EAM (force field) gives Ag4TaW3 (Im-3m, No. 229) (remark: doubtful: the cell and its end members may not have kept one structure) a formation energy referenced to the Im-3m phases of Ta5W3 and Ag5W3 of 198.3 meV/atom.